Computed values

Within r2SCAN, Co5Ge3 (cobalt germanide) (Cmmm) (+1.2% (010) biaxial strain) is found to have a D(E) averaged from about 0.2 eV below to about 0.2 eV above E_F of 0.567 states/eV per atom, a spin polarization near E_F of -1.56 % and a largest atomic spin magnetic moment of 1.215 Bohr magnetons.